Computed values

r²SCAN gives LiBa5GaN3F5 in Pnma a magnitude of e²qQ/h at the Ga site of 83.1 MHz and a frequency of the uppermost Ga NQR line of 41.6 MHz.
r²SCAN gives YMgAu6 in C2/m an unscreened plasma energy of the conduction electrons of 5.91 eV, a lowest unscreened intraband plasma energy over electric-field directions of 5.43 eV, a quasi-static Q_LSPR (−ε1/ε2) at 633 nm of 1.2, a solar absorptance αs (opaque) of 29 %, a light transmittance τv of a 10 nm layer of 35 % and a width of the hyperbolic frequency range of 0.00 eV.
r²SCAN+U+rVV10 gives Rb3Hg2NiCl9 in P-3m1 a rubidium 4p occupation number per atom of 6.0, a band center ε_4p − E_VBM of occupied Rb states of -9.27 eV, a mercury 5d occupation number per atom of 10, a band center ε_5d − E_VBM of occupied Hg states of -5.77 eV, a nickel 3d occupation number per atom of 8.3 and a band center ε_3d − E_VBM of occupied Ni states of -3.45 eV.
r²SCAN gives Nb4VW5 in P4/mmm a modulus of rigidity (G) of 70.4 GPa, a Young's modulus of elasticity of 193 GPa, a Poisson's ratio of 0.37, a ρ_calc of 13.6 g/cm3, a B of 244 GPa and a Ranganathan–Ostoja-Starzewski anisotropy index of 0.61.
r²SCAN predicts that Pd2In in C2/m has a palladium 4d occupation number per atom of 9.4, a mean energy of the filled palladium 4d states measured from the Fermi level of -2.89 eV, an indium 5s occupation number per atom of 1.1, a mean energy of the filled indium 5s states measured from the Fermi level of -6.23 eV, an indium 5p occupation number per atom of 1.9 and a mean energy of the filled indium 5p states measured from the Fermi level of -3.77 eV.
r²SCAN+rVV10 predicts that Sr2RhSb2 in C2/m has a distance between the nearest rhodium and antimony atoms of 2.60 Å and a distance between the nearest strontium and antimony atoms of 3.26 Å.
r²SCAN+U gives NbV2O6 in P1 an elastic tensor component C44 of 91.0 GPa, an elastic tensor component C55 of 79.5 GPa, an elastic tensor component C66 of 48.7 GPa, an elastic tensor component C14 of 11.3 GPa, an elastic tensor component C15 of 14.1 GPa and an elastic tensor component C16 of -2.1 GPa.
r²SCAN gives Fe2Pt5Al in Pbam an E_f of -0.5 eV per atom.